PBE run on trigonal ordered Sn₀.₂₅Ge₀.₂₅Si₀.₅O₂ (P3) finished: theoretical lowest direct band-gap energy E_dir = 3.317 eV
PET-OMat-S (machine-learned potential) run on tetragonal WFeCu₂Sb₂ (P4mm) finished: atomic volume = 16 A^3/atom
PBE run on Nb2Se5 (C2/m) (remark: doubtful) finished: softest optical mode frequency at q = 0 (negative if unstable) = -82.40 cm⁻¹
PBE run on orthorhombic Tl₂PbSnICl₅ (Pmmm), in the unit cell of Cs₂PbSnICl₅ finished: mean NN distance = 3.062 Å, average nearest-neighbor distance at the 12-coordinate Tl site = 4.131 Å
PBEsol run on tetragonal ordered Ga₂P₀.₅Sb₀.₅Bi (I4̄2m), under an applied pressure of 1 GPa finished: atomic volume = 27 A^3/atom
PBEsol0 run on 3C-SiC (F-43m) finished: theoretical lowest direct band-gap energy E_dir = 6.459 eV; vs lab value: smallest direct gap 6.0 eV (3C, 298 K)
PBE run on monoclinic TlTi₅Se₈ (C2/m), under an applied pressure of 2 GPa finished: distance from thallium to the furthest atom in its first coordination sphere = 3.536 Å, relative volume change = -3.513 %
PBE+U run on monoclinic Cs₆FeCoO₅ (Cm) finished: cell length a = 7.538 Å, length of lattice vector b = 12.53 Å, unit cell dimension c = 7.446 Å, conventional-cell β = 96.40 °